| compound | space group | system | method | surface energy per unit area [J/m^2] |
|---|---|---|---|---|
| marcasite-type RuAs2 | Pnnm | (010) surface, ending in As over Ru | r²SCAN | 1.44 |
| (100)-oriented orthorhombic BaY2S4 surface | Pnma | terminated by Ba over S | r2SCAN+rVV10 | 0.82 |
| (210)-oriented orthorhombic Gd2GeO5 surface | Pnma | terminated by 3 O over 2 O | r²SCAN | 0.80 |
| (10-10)-oriented Ti2ZnN MAX phase surface | - | terminated by a half-occupied layer of N over Ti2Zn | r²SCAN | 2.17 |
| (10-11)-oriented trigonal Pb2Bi2Te5 surface | P-3m1 | terminated by a half-occupied layer of Te over Te and Te | r2SCAN+rVV10 | 0.55 |
| (001)-oriented monoclinic copper niobate surface | - | terminated by O over 2 O | r²SCAN | 0.90 |
| (100)-oriented orthorhombic lanthanum disulfide surface | - | terminated by S over LaS | r²SCAN | 0.75 |
| (010)-oriented orthorhombic potassium triniobate surface | Cmcm | terminated by K over 2 O | r²SCAN | 0.23 |
| (010)-oriented monoclinic La6PS5 surface | C2/m | terminated by La2S2 over La2PS | r2SCAN+rVV10 | 1.19 |
| (512)-oriented monoclinic Ca3HfZr2N6 surface | C2/m | terminated by CaZrN2 (out of Ca3HfZr2N6) over Ca2HfZrN4 (out of Ca3HfZr2N6) and Ca3HfZr2N6 | r²SCAN | 1.57 |
| Pr3NbO4Cl6 | P63/m | (11-20) surface, ending in Cl (out of OCl) over Cl, Cl, Cl (out of PrCl), Pr (out of PrCl), Pr, O (out of OCl) and OCl | r²SCAN | 0.35 |
| (310)-oriented tetragonal V8Mn surface | I4/mmm | terminated by a half-occupied layer of V2Mn over 3 V | r²SCAN | 2.64 |